First-principles data

compound, space group, system, theory, remark, result
YSc2InN4, Pmm2, -, vdW-DF-cx, -, computed smallest direct gap 0.726 eV
Pb3SnTe4, C2/m, -, GAM, doubtful, electron band mass 0.15 mₑ
SrCaS2, R-3m, +3% biaxial strain in the (10-10) plane, DFT (PBEsol), -, volume per atom 25.4 Å3/atom
LaPd2Al, "Pmmn, orthorhombic", -, r2SCAN meta-GGA, -, volume per atom 21.1 Å3/atom
HfCuGa, "P-6m2, hexagonal", -, PET-OMat-S (machine-learned potential), -, formation energy from the elements -0.39 eV/atom
Cd4SrO5, "I4/m, tetragonal", -, AM05, -, electron band mass 0.18 mₑ
δ-Pd2Al3, -, -, r2SCAN meta-GGA, -, volume per atom 15.9 Å3/atom
MgCd4S5, "R3m, rhombohedral", -, DFT (PBEsol), -, electron band mass 0.14 mₑ
SnC, "P42/mnm, tetragonal", -, DFT (PBEsol), doubtful, low-frequency dielectric constant 13.1
Zr4N3O, Cmmm, -, r2SCAN meta-GGA, -, density of electronic states g(E) within roughly 0.2 eV on either side of the Fermi level 0.350 states/eV per atom
Ta2CrFe, "P4/mmm, tetragonal", -, SevenNet-0 (machine-learned potential), -, volume per atom 14.5 Å3/atom
Li2GeSe3, "Imm2, orthorhombic", -, DFT-LDA, -, reciprocal of the direction-averaged inverse hole effective mass 0.870 mₑ
LaRh2B2O, "I4/mmm, tetragonal", [110]–[001] shear strain: +1.5%, HSE06 hybrid DFT, -, computed energy band gap 0.00 eV
NbRhIr2, "P4/mmm, tetragonal", at the lattice parameters of NbRhCo2, DFT (PBEsol), without LO-TO splitting, highest-frequency Γ mode without LO–TO splitting 292 cm^-1
BaMgIn3, I-4m2, -, DFT (PBEsol), -, min. optical phonon freq. at Γ (imag. as negative) 46.56 cm^-1
Ta4Se3S5, "Cm, monoclinic", -, HSE06+D3(BJ), -, formation energy from the elements -1.12 eV/atom